Computed values

Within r2SCAN, Ti6NbCN6 (space group R3m) is found to have an incompressibility of 296 GPa.
Within r2SCAN, As1 Sn1 (space group P63/mmc) is found to have an incompressibility of 69 GPa.
Al1 Cr1 N4 O2 P2 (space group P21/m) was studied in r2SCAN, where its incompressibility equals 244 GPa.
In4 Mg7 (space group P-6m2) was studied in r2SCAN, where its incompressibility equals 45 GPa.
Cu1 Se2 Zn1 (space group P-4m2) was studied in r2SCAN, where its incompressibility equals 70 GPa.
Within r2SCAN, Al2 Ca3 Ge3 O12 (space group C2) is found to have an incompressibility of 119 GPa.
Be2 S1 Se1 (space group I-42d) was studied in r2SCAN, where its incompressibility equals 88 GPa.
Within r2SCAN+rVV10, Al1 Se1 (space group P63/mmc) is found to have an incompressibility of 31 GPa.
Al1 Mg1 P3 Si1 (space group Cc) was studied in r2SCAN, where its incompressibility equals 82 GPa.
Al2 Cu13 S16 Sn1 (space group Pmm2) was studied in r2SCAN, where its incompressibility equals 86 GPa.
Within r2SCAN+rVV10, As1 La1 Te1 (space group Pnma) is found to have an incompressibility of 64 GPa.
Be1 Nb1 Te1 (space group Cmcm) was studied in r2SCAN+rVV10, where its incompressibility equals 53 GPa.
Within r2SCAN, Fe3 Mn5 Si16 (space group P4/mmm) is found to have an incompressibility of 189 GPa.
Within r2SCAN, LaSbO (space group P21/m) is found to have an incompressibility of 66 GPa.
Within r2SCAN, Pd2S (space group P42/nnm) is found to have an incompressibility of 114 GPa.
N7 Ti8 (space group Fmmm) was studied in r2SCAN, where its incompressibility equals 263 GPa.
Br3 Ca1 Cl2 Li1 (space group Pnma) was studied in r2SCAN, where its incompressibility equals 16 GPa.
S1 Se3 Sn4 (space group Pm) was studied in r2SCAN+rVV10, where its incompressibility equals 31 GPa.
Al5 Au3 Yb2 (space group Cmc21) was studied in r2SCAN, where its incompressibility equals 96 GPa.
B4 V1 (space group Immm) was studied in r2SCAN, where its incompressibility equals 264 GPa.
Ni3InGa2 (space group P-6m2) was studied in r2SCAN, where its incompressibility equals 134 GPa.
As4 Ba3 Li4 (space group Immm) was studied in r2SCAN, where its incompressibility equals 39 GPa.
Within r2SCAN, Br3 O1 Ta1 (space group P21/m) is found to have an incompressibility of 20 GPa.
Within r2SCAN, Co1 S5 Zn4 (space group I-4) is found to have an incompressibility of 78 GPa.
Bi2 Fe1 Ga1 O6 (space group R3) was studied in r2SCAN+U, where its incompressibility equals 112 GPa.
Within r2SCAN+U, V2O3 (space group Ibca) is found to have an incompressibility of 213 GPa. Experimentally, V2O3 (karelianite, corundum type, R-3c) has a bulk modulus of 175 GPa (300 K).
Within r2SCAN, TcMn3B4 (space group Cmc21) is found to have an incompressibility of 241 GPa.
Within r2SCAN, Ag1 Cu2 P1 Se4 (space group Pmn21) is found to have an incompressibility of 64 GPa.
chalcopyrite GaAlAs2 (space group I-42d) was studied in r2SCAN, where its incompressibility equals 74 GPa.
Within r2SCAN, Al2 Ge1 O6 Sr1 (space group P21/c) is found to have an incompressibility of 141 GPa.
ZrSn2Se4 (space group R-3m) was studied in r2SCAN+rVV10, where its incompressibility equals 25 GPa.
Within r2SCAN+rVV10, Al1 Sb1 (space group Pm-3n) is found to have an incompressibility of 43 GPa. In experiments on Al1 Sb1 (F-43m), the bulk modulus is 59.2 GPa (298 K, adiabatic).